| compound | space group | case | functional | remark | result |
|---|---|---|---|---|---|
| m-ZrO2 | - | Sr substituting for Zr complexed with a F interstitial defect (Sr_{Zr}–F_{i}) | HSE | Sr_Zr–F_i can rearrange into a lower defect; shallow levels aren't counted | lowest stable charge state -3 e |
| monoclinic BiScS3 | P21/m | Zr substituting for Sc (Zr_{Sc}), in the growth regime where the defect forms most readily | r²SCAN+rVV10 with HSE06 band edges | - | ΔHf (EF = E_VBM + Eg/2) -0.19 eV |
| triclinic YVS4 | P-1 | - | HSE | - | calculated energy band gap of an isolated layer 2.34 eV |
| wittichenite (BiCu3S3) | - | (011) surface, outermost layer S, subsurface Cu and S | r²SCAN | - | outward relaxation of surface S atoms relative to the slab center 0.16 angstrom |
| orthorhombic ScTi2N (110) surface | Cmmm | outermost layer half a plane of Sc, subsurface Ti | r²SCAN | - | electron work function 3.62 eV |
| tetragonal Sr2AuAl7 (112) surface | P4mm | outermost layer 2 Al, subsurface Sr2Al4 | r²SCAN | - | electron work function 3.90 eV |
| monoclinic SmMoO4F (10-2) surface | P21/c | outermost layer O, subsurface F and 2 O | r²SCAN | - | surface energy per unit area 0.44 J m-2 |
| zincblende Si0.5Ge0.5 | - | As substituting for Si complexed with C substituting for Si (As_{Si}–C_{Si}), alloy with ordered site occupancy | r²SCAN | As_Si–C_Si(+1) can rearrange into a lower defect; at or just beyond a band edge in HSE06 | (0/+1) donor level above the valence band 0.80 eV |
| rhombohedral alite (Ca3SiO5) | - | F substituting for O (F_{O}), Wyck. 3a, frac. coords. 0 0 0.94, most defect-favoring growth limit | r²SCAN with HSE06 band edges | further charges may be stable; The perfect crystal gains by a distortion that a defect or a carrier set off in another calculation, so it is probably unstable at 0 K, and these numbers are for the undistorted form | defect formation energy of the +1 charge state for EF at the valence band edge -3.56 eV |
| rhombohedral Ba3Lu4O9 | R3 | O vacancy (V_{O}), 9b position, fractional coordinates 0.0, 0.54, 0.58 | r²SCAN with HSE06 band edges | further charges may be stable | (+1/+2) double donor level above the valence band 3.13 eV; (+1/+2) double donor level below the conduction band 1.87 eV; (0/+1) donor level above the valence band 3.92 eV; (0/+1) donor level below the conduction band 1.08 eV |
| θ-Al2O3 | - | Zn diffusing interstitially, neutral | RPA+ on HSE06's orbitals | this method missed its lab check | E_mig for diffusion along [0 1 0] 0.55 eV |
| trigonal Ca2MgO3 (10-11) surface | P-3m1 | outermost layer half a plane of Ca, subsurface O and Ca, from the bulk band edges | r²SCAN | - | electron affinity (EA) -0.77 eV |